Relaxed structures from a DFT study of interstitial Zn at the Ga core of the 30° Shockley partial in GaSb (F-43m)

They can include metastable forms and reference structures, such as a clean host or a free molecule. Learned potentials proposed many of the starting structures, and made any amorphous part.

The defect in the dipole's cell (Ga288Sb288Zn), relaxed in r2SCAN:
577
Lattice="23.1983 -21.2788 1.0439 21.9976 21.2788 -0.9209 0 0 17.3492" pbc="T T T"
Sb 13.516 10.183 -0.385
Ga 31.073 11.064 -0.305
Sb 18.604 6.637 -0.194
Sb 26.129 6.621 -0.16
Ga 21.115 7.511 -0.159
Ga 28.624 7.501 -0.218
Sb 21.086 10.166 -0.172
Sb 28.591 10.153 -0.221
Ga 23.593 11.046 -0.166
Ga 16.043 11.055 -0.245
Sb 16.069 13.719 -0.214
Ga 26.092 14.587 -0.158
Sb 23.707 3.083 -0.075
Ga 18.671 3.984 -0.123
Ga 26.201 3.968 -0.101
Sb 23.593 13.702 -0.128
Ga 18.594 14.594 -0.138
Sb 26.12 17.243 -0.079
Sb 18.658 17.252 -0.046
Ga 21.18 18.153 -0.02
Ga 23.824 0.43 0.054
Ga 16.459 0.45 0.062
Ga 34.67 0.781 0.09
Sb 14.017 -0.482 0.154
Ga 14.035 -3.145 0.31
Ga 29.057 -3.103 0.266
Sb 31.693 -7.499 0.434
Sb 34.232 -3.875 0.429
Ga 11.609 -6.829 0.507
Ga 34.213 -6.562 0.532
Sb 11.627 -4.215 0.515
Sb 9.077 -7.582 0.647
Ga 6.607 -3.129 0.778
Ga 36.787 -3.045 0.92
Sb 6.65 -0.451 0.938
Ga 4.215 0.482 1.052
Sb 44.597 -0.459 1.193
Ga 42.12 0.446 1.259
Sb 4.566 3.123 1.31
Sb 36.987 -0.407 1.417
Ga 7.122 3.99 1.379
Sb 7.179 6.652 1.482
Ga 37.33 4.059 1.612
Sb 37.357 6.696 1.66
Ga 9.716 7.503 1.694
Sb 12.359 3.046 1.835
Sb 34.852 3.217 1.83
Ga 32.356 7.567 1.811
Sb 32.339 10.206 1.838
Ga 12.255 11.102 1.755
Sb 14.81 6.637 1.865
Sb 29.886 6.629 1.94
Sb 17.311 10.177 1.937
Sb 10.367 -0.674 2.009
Ga 14.865 3.978 1.952
Ga 29.952 3.972 2.001
Sb 22.373 6.623 2.018
Ga 17.329 7.518 1.959
Ga 24.875 7.503 2.009
Sb 24.842 10.156 1.998
Ga 27.34 11.035 1.956
Ga 19.827 11.052 1.994
Sb 19.841 13.71 2.033
Sb 27.331 13.687 1.99
Sb 32.58 -0.422 2.109
Sb 19.941 3.091 2.07
Sb 27.465 3.086 2.069
Ga 22.443 3.97 2.081
Ga 22.351 14.595 2.052
Sb 22.403 17.252 2.141
Ga 24.909 18.151 2.118
Sb 25.122 -0.457 2.216
Ga 20.093 0.442 2.245
Ga 27.611 0.432 2.177
Sb 17.607 -0.45 2.292
Ga 12.734 0.439 2.267
Sb 20.259 -18.167 2.391
Ga 22.763 -17.266 2.355
Sb 22.831 -14.611 2.435
Ga 25.342 -13.724 2.445
Ga 22.828 -6.642 2.443
Sb 22.767 -3.988 2.373
Ga 17.752 -3.103 2.399
Ga 25.269 -3.108 2.377
Ga 17.851 -13.708 2.498
Sb 17.853 -11.059 2.525
Sb 25.368 -11.066 2.476
Ga 20.35 -10.177 2.478
Ga 27.883 -10.185 2.522
Sb 20.327 -7.524 2.46
Sb 27.878 -7.525 2.495
Ga 15.313 -6.662 2.542
Sb 15.271 -4.008 2.487
Sb 30.356 -3.973 2.477
Ga 32.868 -3.044 2.522
Ga 30.395 -6.634 2.576
Ga 10.336 -3.263 2.621
Sb 32.941 -11.095 2.687
Ga 12.849 -10.223 2.668
Sb 12.834 -7.58 2.7
Sb 35.476 -7.496 2.741
Ga 7.824 -6.713 2.832
Sb 7.84 -4.07 2.892
Zn 34.849 0.711 2.852
Ga 38.009 -6.649 2.987
Ga 8.111 0.453 2.998
Sb 38.062 -3.986 3.078
Ga 40.61 -3.124 3.174
Sb 3.054 -0.459 3.224
Ga 0.583 0.455 3.292
Sb 40.871 -0.468 3.408
Sb 8.432 3.07 3.534
Ga 38.404 0.416 3.577
Sb 38.526 3.102 3.746
Ga 10.998 3.886 3.927
Sb 10.994 6.577 3.896
Ga 36.113 7.551 3.853
Ga 33.628 4.133 4.03
Sb 33.596 6.75 3.977
Ga 13.514 7.503 4.007
Sb 13.516 10.183 3.952
Ga 31.09 11.058 4.028
Sb 18.597 6.63 4.144
Ga 28.634 7.513 4.114
Sb 28.597 10.165 4.113
Ga 16.04 11.063 4.093
Sb 16.059 13.729 4.127
Sb 16.149 3.091 4.164
Sb 31.204 3.085 4.162
Ga 18.664 3.974 4.217
Ga 26.205 3.968 4.232
Sb 26.139 6.623 4.174
Ga 21.109 7.508 4.178
Sb 21.087 10.165 4.164
Ga 23.594 11.048 4.17
Sb 23.603 13.706 4.207
Ga 18.584 14.598 4.204
Ga 26.107 14.594 4.177
Ga 31.314 0.41 4.309
Sb 23.713 3.085 4.258
Sb 18.64 17.256 4.301
Sb 26.157 17.253 4.254
Ga 21.16 18.152 4.324
Sb 21.387 -0.452 4.399
Sb 28.83 -0.455 4.381
Ga 16.29 0.446 4.43
Ga 23.871 0.434 4.375
Sb 23.998 -18.16 4.517
Ga 26.52 -17.26 4.531
Ga 21.506 -3.104 4.532
Sb 13.79 -0.476 4.548
Ga 19.017 -17.273 4.582
Sb 26.594 -14.603 4.618
Ga 21.581 -13.725 4.613
Sb 21.597 -11.067 4.644
Ga 24.104 -10.183 4.641
Sb 24.087 -7.527 4.621
Ga 19.073 -6.646 4.63
Ga 26.598 -6.65 4.648
Sb 19.015 -3.994 4.565
Sb 26.543 -3.995 4.568
Ga 29.05 -3.1 4.608
Sb 19.081 -14.615 4.65
Ga 29.118 -13.723 4.684
Sb 29.156 -11.058 4.706
Ga 16.603 -10.185 4.706
Sb 16.58 -7.536 4.695
Ga 14.008 -3.126 4.65
Sb 14.118 -11.093 4.801
Ga 31.682 -10.175 4.828
Sb 31.698 -7.497 4.772
Sb 34.244 -3.869 4.77
Ga 11.546 -6.652 4.854
Ga 34.219 -6.556 4.871
Sb 11.522 -3.982 4.867
Sb 9.07 -7.573 4.984
Ga 6.668 -3.142 5.109
Sb 6.917 -0.476 5.215
Ga 36.816 -3.073 5.256
Ga 4.417 0.454 5.343
Ga 34.87 0.693 5.266
Sb 44.515 -0.459 5.557
Ga 42.038 0.447 5.636
Sb 4.594 3.112 5.637
Ga 7.136 3.982 5.697
Sb 37.169 -0.462 5.751
Sb 7.19 6.647 5.806
Ga 37.336 4.061 5.941
Sb 37.361 6.697 6.005
Ga 9.722 7.502 6.025
Sb 34.871 3.196 6.133
Ga 12.255 11.103 6.092
Sb 12.32 3.027 6.191
Sb 14.798 6.621 6.207
Ga 32.357 7.566 6.178
Sb 32.339 10.205 6.186
Ga 14.846 3.954 6.296
Ga 29.939 3.981 6.315
Sb 29.881 6.636 6.278
Ga 17.32 7.508 6.296
Ga 24.877 7.501 6.341
Sb 17.308 10.169 6.271
Sb 24.841 10.154 6.334
Ga 19.826 11.046 6.329
Ga 27.339 11.031 6.293
Sb 27.325 13.681 6.333
Sb 32.724 -0.387 6.45
Sb 19.946 3.091 6.403
Sb 27.456 3.085 6.408
Ga 22.446 3.97 6.415
Sb 22.376 6.624 6.352
Sb 19.845 13.705 6.364
Ga 22.355 14.594 6.383
Ga 24.918 18.157 6.441
Ga 20.116 0.442 6.539
Ga 27.581 0.431 6.539
Sb 22.412 17.252 6.467
Sb 17.638 -0.456 6.561
Sb 25.098 -0.458 6.572
Sb 20.247 -18.166 6.734
Ga 22.755 -17.265 6.697
Sb 22.764 -3.989 6.715
Ga 17.753 -3.108 6.722
Ga 25.265 -3.109 6.716
Sb 22.826 -14.609 6.775
Ga 17.853 -13.706 6.835
Ga 25.336 -13.717 6.785
Sb 25.367 -11.06 6.814
Ga 20.351 -10.176 6.818
Sb 20.325 -7.523 6.804
Sb 27.884 -7.518 6.832
Ga 22.826 -6.643 6.785
Sb 15.274 -4.013 6.806
Sb 30.371 -3.96 6.811
Ga 12.567 0.422 6.767
Sb 17.853 -11.057 6.867
Ga 27.884 -10.179 6.862
Ga 15.318 -6.667 6.866
Ga 30.402 -6.624 6.911
Ga 32.885 -3.02 6.86
Sb 32.943 -11.096 7.023
Ga 12.848 -10.227 6.968
Sb 12.837 -7.587 6.963
Sb 35.472 -7.497 7.082
Ga 10.306 -3.259 7.145
Ga 7.818 -6.723 7.177
Ga 38.004 -6.648 7.339
Sb 7.817 -4.084 7.265
Sb 38.048 -3.985 7.444
Ga 40.593 -3.116 7.526
Sb 3.107 -0.451 7.485
Ga 7.939 0.48 7.503
Ga 0.63 0.456 7.57
Sb 10.29 -0.667 7.756
Sb 40.795 -0.456 7.808
Sb 8.393 3.092 7.89
Ga 38.314 0.468 7.973
Sb 38.516 3.132 8.097
Sb 10.984 6.584 8.238
Ga 36.105 7.566 8.192
Ga 10.976 3.898 8.276
Ga 33.635 4.035 8.325
Sb 33.615 6.683 8.318
Ga 13.508 7.504 8.345
Sb 13.516 10.182 8.288
Ga 16.043 11.054 8.43
Ga 31.075 11.062 8.364
Sb 16.169 3.088 8.499
Sb 31.175 3.117 8.494
Sb 18.605 6.637 8.479
Sb 26.129 6.621 8.512
Ga 21.116 7.511 8.514
Ga 28.624 7.503 8.455
Sb 21.087 10.165 8.501
Sb 28.591 10.154 8.451
Ga 23.593 11.045 8.507
Sb 16.071 13.718 8.46
Sb 23.593 13.701 8.545
Ga 18.595 14.594 8.536
Ga 26.093 14.587 8.515
Ga 31.372 0.469 8.564
Sb 23.705 3.082 8.597
Ga 18.671 3.984 8.551
Ga 26.198 3.968 8.57
Sb 26.121 17.243 8.594
Sb 18.661 17.251 8.626
Sb 21.334 -0.452 8.745
Sb 28.887 -0.448 8.696
Ga 23.823 0.43 8.719
Ga 16.459 0.45 8.736
Ga 21.183 18.152 8.655
Sb 24.009 -18.161 8.845
Sb 14.017 -0.482 8.828
Ga 19.018 -17.269 8.926
Ga 26.53 -17.263 8.856
Sb 26.599 -14.606 8.946
Sb 19 -3.989 8.904
Sb 26.549 -3.988 8.904
Ga 21.493 -3.103 8.869
Ga 29.059 -3.097 8.94
Sb 19.078 -14.612 8.992
Ga 21.579 -13.724 8.953
Ga 29.125 -13.735 9.014
Sb 21.601 -11.067 8.982
Sb 29.156 -11.068 9.041
Ga 16.591 -10.185 9.045
Ga 24.106 -10.181 8.98
Sb 16.565 -7.534 9.036
Sb 24.093 -7.525 8.959
Ga 19.059 -6.643 8.97
Ga 26.603 -6.644 8.984
Ga 14.035 -3.145 8.984
Sb 14.094 -11.064 9.14
Sb 31.69 -7.502 9.11
Sb 34.227 -3.88 9.112
Ga 31.68 -10.18 9.164
Ga 11.608 -6.829 9.181
Ga 34.21 -6.565 9.212
Sb 11.626 -4.215 9.189
Sb 9.078 -7.584 9.318
Ga 6.608 -3.129 9.452
Ga 36.774 -3.038 9.608
Sb 6.652 -0.451 9.611
Ga 4.217 0.482 9.724
Sb 44.606 -0.46 9.868
Ga 42.132 0.444 9.936
Sb 4.567 3.123 9.984
Sb 36.942 -0.395 10.093
Ga 7.122 3.99 10.053
Sb 7.179 6.651 10.156
Ga 37.317 4.051 10.304
Sb 37.352 6.69 10.34
Ga 9.716 7.502 10.369
Ga 12.256 11.097 10.43
Sb 12.359 3.046 10.509
Sb 34.829 3.228 10.513
Sb 14.811 6.636 10.539
Ga 32.353 7.575 10.484
Sb 32.336 10.211 10.51
Ga 14.866 3.977 10.626
Sb 29.882 6.636 10.616
Ga 17.33 7.516 10.633
Sb 17.312 10.174 10.611
Ga 27.34 11.035 10.629
Sb 10.367 -0.674 10.683
Sb 19.941 3.091 10.743
Sb 27.457 3.088 10.743
Ga 29.941 3.981 10.681
Sb 22.373 6.623 10.692
Ga 24.875 7.502 10.682
Sb 24.842 10.156 10.672
Ga 19.829 11.05 10.667
Sb 19.844 13.707 10.706
Sb 27.331 13.687 10.664
Ga 22.353 14.593 10.726
Sb 32.517 -0.436 10.794
Ga 27.592 0.434 10.84
Ga 22.443 3.97 10.754
Sb 22.406 17.25 10.815
Ga 24.911 18.15 10.792
Sb 25.108 -0.458 10.885
Ga 12.735 0.438 10.941
Ga 20.093 0.442 10.916
Ga 22.766 -17.266 11.03
Sb 22.764 -3.989 11.047
Sb 17.607 -0.45 10.965
Sb 20.264 -18.168 11.066
Sb 22.832 -14.611 11.11
Ga 25.343 -13.725 11.12
Sb 20.325 -7.525 11.135
Ga 22.826 -6.643 11.118
Ga 17.752 -3.103 11.073
Ga 25.265 -3.108 11.05
Ga 17.846 -13.71 11.175
Sb 17.85 -11.06 11.201
Sb 25.367 -11.067 11.151
Ga 20.348 -10.178 11.152
Ga 27.882 -10.187 11.197
Sb 27.875 -7.528 11.17
Ga 15.312 -6.662 11.216
Sb 15.271 -4.007 11.161
Sb 30.348 -3.978 11.153
Ga 32.858 -3.052 11.203
Ga 12.847 -10.221 11.343
Ga 30.39 -6.639 11.252
Ga 10.336 -3.263 11.295
Ga 34.811 0.709 11.315
Sb 32.941 -11.097 11.362
Sb 12.833 -7.579 11.375
Sb 35.477 -7.502 11.416
Ga 7.824 -6.713 11.504
Sb 7.84 -4.07 11.565
Ga 38.01 -6.654 11.661
Sb 38.065 -3.992 11.75
Ga 8.111 0.453 11.672
Ga 40.615 -3.128 11.847
Sb 3.061 -0.461 11.899
Ga 0.593 0.455 11.965
Sb 40.883 -0.473 12.082
Ga 38.41 0.385 12.203
Sb 8.432 3.069 12.208
Sb 38.535 3.079 12.417
Ga 36.108 7.553 12.529
Ga 10.998 3.885 12.601
Sb 10.994 6.576 12.571
Sb 13.517 10.18 12.627
Ga 33.623 4.166 12.674
Sb 33.585 6.776 12.659
Ga 13.515 7.501 12.682
Ga 31.087 11.065 12.701
Sb 16.15 3.091 12.838
Sb 31.202 3.089 12.831
Sb 18.598 6.63 12.819
Sb 26.137 6.624 12.849
Ga 28.631 7.515 12.79
Sb 21.087 10.164 12.839
Sb 28.596 10.167 12.789
Ga 23.595 11.047 12.845
Ga 16.041 11.058 12.767
Sb 16.063 13.723 12.799
Ga 31.244 0.406 12.947
Sb 23.711 3.086 12.934
Ga 18.665 3.974 12.893
Ga 26.203 3.969 12.908
Ga 21.11 7.507 12.853
Sb 23.604 13.705 12.882
Ga 18.588 14.592 12.878
Ga 26.108 14.593 12.852
Sb 26.158 17.253 12.93
Ga 23.865 0.435 13.048
Sb 18.645 17.249 12.972
Ga 21.163 18.15 12.997
Sb 21.383 -0.452 13.073
Sb 28.78 -0.459 13.057
Ga 16.292 0.446 13.105
Sb 24.002 -18.16 13.191
Ga 26.522 -17.26 13.206
Sb 19.015 -3.993 13.24
Sb 26.536 -3.998 13.243
Ga 21.505 -3.104 13.206
Sb 13.791 -0.475 13.223
Ga 19.018 -17.275 13.252
Sb 19.08 -14.617 13.324
Sb 26.595 -14.604 13.293
Ga 21.58 -13.726 13.287
Sb 21.596 -11.069 13.318
Ga 24.102 -10.185 13.316
Sb 24.084 -7.529 13.296
Ga 26.594 -6.652 13.323
Ga 19.073 -6.646 13.305
Ga 14.009 -3.125 13.325
Ga 29.041 -3.101 13.281
Ga 29.119 -13.724 13.358
Sb 29.155 -11.06 13.38
Ga 16.602 -10.184 13.381
Sb 16.58 -7.535 13.37
Sb 31.696 -7.5 13.446
Sb 34.246 -3.88 13.44
Sb 14.117 -11.091 13.476
Ga 31.681 -10.177 13.503
Ga 11.546 -6.65 13.528
Ga 34.218 -6.566 13.543
Sb 11.522 -3.98 13.541
Sb 9.069 -7.568 13.658
Ga 6.669 -3.144 13.783
Ga 34.868 0.694 13.823
Ga 36.815 -3.076 13.922
Sb 6.918 -0.477 13.891
Ga 4.419 0.453 14.019
Sb 44.526 -0.461 14.227
Ga 42.054 0.448 14.299
Sb 4.595 3.111 14.312
Sb 37.157 -0.458 14.392
Ga 7.137 3.982 14.373
Sb 7.191 6.646 14.481
Ga 37.335 4.046 14.6
Sb 37.359 6.686 14.674
Ga 9.723 7.501 14.7
Sb 34.86 3.191 14.773
Ga 12.256 11.1 14.767
Sb 12.32 3.027 14.866
Sb 14.798 6.62 14.883
Ga 32.344 7.588 14.851
Sb 17.308 10.168 14.947
Sb 32.335 10.221 14.862
Ga 14.846 3.953 14.972
Ga 29.944 3.978 14.986
Sb 22.376 6.624 15.028
Sb 29.878 6.636 14.954
Ga 17.32 7.507 14.971
Ga 24.877 7.501 15.017
Sb 24.841 10.154 15.01
Ga 19.827 11.045 15.004
Ga 27.339 11.031 14.97
Sb 19.845 13.704 15.041
Sb 27.325 13.682 15.01
Sb 32.697 -0.391 15.052
Sb 19.946 3.091 15.08
Sb 27.457 3.088 15.085
Ga 22.447 3.97 15.092
Ga 22.356 14.593 15.059
Sb 22.412 17.251 15.142
Ga 24.918 18.157 15.116
Sb 17.64 -0.455 15.237
Ga 20.118 0.442 15.217
Ga 27.557 0.435 15.218
Sb 25.083 -0.46 15.25
Sb 20.25 -18.166 15.404
Ga 22.757 -17.264 15.371
Sb 22.827 -14.609 15.448
Sb 22.762 -3.991 15.391
Ga 17.754 -3.107 15.398
Ga 25.262 -3.111 15.392
Ga 12.567 0.422 15.442
Ga 17.849 -13.71 15.507
Ga 25.337 -13.716 15.46
Sb 17.852 -11.06 15.541
Sb 25.368 -11.059 15.488
Ga 20.349 -10.178 15.493
Ga 27.885 -10.178 15.537
Sb 20.323 -7.525 15.478
Sb 27.884 -7.518 15.506
Ga 15.319 -6.665 15.541
Ga 22.824 -6.645 15.46
Sb 15.274 -4.012 15.481
Sb 30.369 -3.957 15.482
Ga 32.885 -3.023 15.522
Ga 12.848 -10.223 15.642
Sb 12.837 -7.583 15.638
Ga 30.403 -6.622 15.584
Sb 32.943 -11.097 15.698
Sb 35.474 -7.5 15.755
Ga 10.306 -3.259 15.821
Ga 7.817 -6.723 15.853
Sb 7.817 -4.084 15.942
Ga 38.006 -6.654 16.008
Sb 38.053 -3.992 16.107
Ga 40.598 -3.125 16.194
Sb 3.106 -0.451 16.161
Ga 0.629 0.456 16.246
Ga 7.939 0.48 16.179
Sb 10.29 -0.667 16.432
Sb 40.812 -0.464 16.46
Ga 38.338 0.454 16.628
Sb 8.393 3.092 16.565
Sb 38.516 3.124 16.76
Sb 10.984 6.584 16.913
Ga 36.111 7.571 16.859
Ga 10.976 3.897 16.951
Ga 33.64 4.061 16.994
Sb 33.616 6.705 16.978
Ga 13.508 7.505 17.02
Ga 31.358 0.448 17.224
Sb 16.169 3.088 17.174
Sb 31.189 3.106 17.161
Sb 21.335 -0.451 17.425
Sb 28.871 -0.457 17.364
Sb 24.009 -18.161 17.52
Ga 26.53 -17.263 17.531
Ga 21.494 -3.103 17.546
Ga 19.018 -17.271 17.595
Sb 26.599 -14.606 17.62
Ga 21.579 -13.725 17.626
Sb 24.092 -7.527 17.633
Ga 19.06 -6.642 17.645
Sb 19.001 -3.988 17.58
Sb 26.547 -3.991 17.578
Sb 19.078 -14.613 17.663
Ga 29.126 -13.734 17.688
Sb 21.6 -11.068 17.656
Sb 29.157 -11.066 17.715
Ga 16.594 -10.183 17.718
Ga 24.106 -10.183 17.655
Sb 16.566 -7.532 17.711
Ga 26.602 -6.647 17.659
Sb 14.097 -11.06 17.812
Ga 31.681 -10.178 17.838
